Calculated properties

compound, case, theory, remark, "solute binding energy at the most stable site relative to an interstitial site in bulk W, negative if bound [eV]"
C at the Σ3 (112)[1-10] symmetric tilt grain boundary in bcc W, one solute atom per 0.74 nm², RPBE, the same calculation in r2SCAN missed its lab check, -1.56